formula & space group & case & theory & result \\
\hline
LiGaSeS & I212121 & +1.5% biaxial strain in the (001) plane & DFT (PBEsol) & computed smallest direct gap 2.506 eV \\
Mg2N2Zn & C2/m & - & DFT (PBEsol) & elastic Debye temperature 482.5 K \\
CdPb3Se4 & C2/m & - & DFT (PBEsol) & formation energy -0.51 eV/atom \\
RbOsF6 & R-3m & - & MACE-MPA-0 (machine-learned potential) & elastic constant C44 4.44 GPa; Poisson's ratio (Hill average) 0.148; longitudinal speed of sound in a polycrystal 1.838 km/s; transverse speed of sound in a polycrystal 1.182 km/s; elastic Debye temperature 146.3 K \\